Simulation summary

1. tetragonal Zr₄AuIn₃ intermetallic in P4/mmm: PET-OMAD-S (machine-learned potential) GH 45.98 GPa, E_Hill 120.0 GPa, C11 147.4 GPa, C12 74.48 GPa, C13 83.19 GPa, C33 145.9 GPa
2. monoclinic potassium lithium hafnium selenide K₂Li₂HfSe₄ in C2/m: PET-MAD-S 1.6 (machine-learned potential) GH 21.52 GPa, E_Hill 53.12 GPa, VRH Poisson's ratio 0.234, longitudinal sound speed in the polycrystalline material 3.721 km s⁻¹, transverse elastic wave velocity in the polycrystal 2.193 km s⁻¹, elastic Debye temperature θD 250.2 K
3. tetragonal Sr₅SSe₄ in I4/mmm: PET-OMat-S (machine-learned potential) GH 27.92 GPa, E_Hill 68.19 GPa, C11 76.04 GPa, C12 31.60 GPa, C13 14.69 GPa, C33 92.94 GPa
4. orthorhombic Hf₄Cu₄Ge₂Si₂BiSb₃ in Fmm2: PET-OMat-S (machine-learned potential) GH 36.72 GPa, E_Hill 97.97 GPa, max. Γ phonon freq. (computed cell) 281.9 cm⁻¹, ΔE_mix vs. P4̄m2 Hf₂Cu₂GeSiSb₂ and P4̄m2 Hf₂Cu₂GeSiBi₂ 2.016 meV per atom, VRH Poisson's ratio 0.334, longitudinal sound speed in the polycrystalline material 3.903 km s⁻¹
5. InGaAl4Se6 in Cm: SevenNet-0+D3(BJ) (machine-learned potential) GH 9.68 GPa, E_Hill 25.20 GPa, max. Γ phonon freq. (computed cell) 400.6 cm⁻¹, ΔE_mix vs. C2/m GaAl₂Se₃ and C2/m InAl₂Se₃ -0.994 meV per atom, VRH Poisson's ratio 0.302
6. orthorhombic hafnium tantalum germanide Hf₂TaGe₆ in C222: PET-OMAD-S (machine-learned potential) GH 88.48 GPa, E_Hill 216.8 GPa, VRH Poisson's ratio 0.225, longitudinal sound speed in the polycrystalline material 4.821 km s⁻¹, transverse elastic wave velocity in the polycrystal 2.872 km s⁻¹, elastic Debye temperature θD 370.0 K
7. tetragonal CsKNa₂SeTe in P4mm: PET-OMat-S (machine-learned potential) GH 8.32 GPa, E_Hill 21.15 GPa, C11 31.76 GPa, C12 6.45 GPa, C13 11.35 GPa, C33 18.66 GPa
8. monoclinic Ca₂Ag₂Al₃Ga₃ intermetallic in C2: PET-MAD-S 1.6 (machine-learned potential) GH 35.84 GPa, E_Hill 90.99 GPa, max. Γ phonon freq. (computed cell) 294.4 cm⁻¹, ΔE_mix vs. I4mm CaAgGa₃ and I4mm CaAgAl₃ -50.06 meV per atom, VRH Poisson's ratio 0.269, longitudinal sound speed in the polycrystalline material 4.824 km s⁻¹
9. triclinic Fr₃CsH₄O₄ in P1: PET-MAD-S 1.6 (machine-learned potential) GH 13.50 GPa, E_Hill 33.31 GPa, max. Γ phonon freq. (computed cell) 3482 cm⁻¹, ΔE_mix vs. Cmc21 FrHO and Cmc21 CsHO 3.905 meV per atom, VRH Poisson's ratio 0.234, longitudinal sound speed in the polycrystalline material 2.504 km s⁻¹
10. Na3BaCa2Sb2Bi in Amm2: PET-OMAD-S+D3(BJ) (machine-learned potential) GH 23.39 GPa, E_Hill 57.16 GPa, max. Γ phonon freq. (computed cell) 223.8 cm⁻¹, ΔE_mix vs. P6̄2m Na₃Ba₃Sb₂Bi and P6̄2m Na₃Ca₃Sb₂Bi 3.291 meV per atom, VRH Poisson's ratio 0.222, longitudinal sound speed in the polycrystalline material 3.703 km s⁻¹
11. rhombohedral CoPdGe₂Si₂ in R3m: MACE-MPA-0 (machine-learned potential) GH 33.15 GPa, E_Hill 91.62 GPa, C11 154.9 GPa, C12 100.1 GPa, C13 120.5 GPa, C33 192.2 GPa
12. hexagonal Ca₃Ag₃AsP₂ in P6̄: DFT (PBEsol) GH 45.49 GPa, E_Hill 113.5 GPa, max. Γ phonon freq. (computed cell) 260.0 cm⁻¹, ΔE_mix vs. P6̄2m CaAgAs and P6̄2m CaAgP 3.667 meV per atom, VRH Poisson's ratio 0.248, longitudinal sound speed in the polycrystalline material 4.987 km s⁻¹
13. monoclinic Ag₂Al₂SeS₃ in C2: DFT (PBEsol) GH 19.61 GPa, E_Hill 53.84 GPa, max. Γ phonon freq. (computed cell) 431.9 cm⁻¹, ΔE_mix vs. I4̄2d AgAlS₂ and I4̄2d AgAlSe₂ 3.226 meV per atom, VRH Poisson's ratio 0.373, longitudinal sound speed in the polycrystalline material 4.748 km s⁻¹
14. Co8Sn in I4/mmm: MACE-MPA-0 (machine-learned potential) GH 84.04 GPa, E_Hill 216.1 GPa, C11 286.4 GPa, C12 96.54 GPa, C13 125.3 GPa, C33 245.5 GPa
15. Zr2Ge in I4/mcm: MACE-MPA-0 (machine-learned potential) GH 74.23 GPa, E_Hill 183.1 GPa, C11 202.7 GPa, C12 71.76 GPa, C13 73.79 GPa, C33 186.8 GPa
16. hexagonal Ti₂PtCuAl₂ intermetallic in P6̄m2: PET-OMAD-S (machine-learned potential) GH 52.88 GPa, E_Hill 141.5 GPa, C11 255.6 GPa, C12 122.1 GPa, C13 98.33 GPa, C33 184.6 GPa